First-principles data

| Formula | Symmetry | Functional | Offset of the lowest direct bandgap above the fundamental bandgap in one-shot GW before excitonic corrections [eV] |
|---|---|---|---|
| Th(SeO₃)(SeO₄) | #14 | G0W0 from r2SCAN | 0.02 |
| KLiS₂O₇ | #2 | G0W0 from r2SCAN | 0.00 |
| K₂Mo₃O₁₀ | #15 | G0W0 from r2SCAN | 0.00 |
| Hf3SiO8 | I-42m | G0W0 from r2SCAN | 0.26 |
| Ba2V2O7 | P-1 | G0W0 from r2SCAN | 0.03 |
| Ga(NO2)(NO3)4 | C2 | G0W0 from r2SCAN | 0.00 |
| Zn4TeSe2S | I-42m | G0W0 from r2SCAN | 0.00 |
| rutile SnO2 | P42/mnm | G0W0 from r2SCAN | 0.00 |
| Ba₄Hf₃S₁₀ | #139 | G0W0 from r2SCAN | 0.37 |
| Bi₂OSe₂ | #129 | G0W0 from r2SCAN | 0.02 |
| PdSe2 | C2/c | G0W0 from r2SCAN | 0.06 |
| beta-K2SO4-type Ba₂SiO₄ | - | G0W0 from r2SCAN | 0.00 |
| WMo3Se8 | P-6m2 | G0W0 from r2SCAN | 0.42 |
| Ca4Bi2O | I4/mmm | G0W0 from r2SCAN | 0.25 |
| In₂GeTe | #122 | G0W0 from r2SCAN | 0.00 |
| TiW₂O₈ | #15 | G0W0 from r2SCAN | 0.00 |
| Ca4Al6O13 | I-43m | G0W0 from r2SCAN | 0.00 |
| rhombohedral LaGaO₃ | - | G0W0 from r2SCAN | 0.11 |
| ZrMo₂O₈ | #164 | G0W0 from r2SCAN | 0.05 |
| LiReO₂F₄ | #113 | G0W0 from r2SCAN | 0.00 |
| rhombohedral BiAlO₃ | #161 | G0W0 from r2SCAN | 0.06 |
| MgZnSnO4 | Imma | G0W0 from r2SCAN | 0.05 |
| Na2MoO4 | Fd-3m | G0W0 from r2SCAN | 0.04 |
| MoAs₂O₇ | #14 | G0W0 from r2SCAN | 0.40 |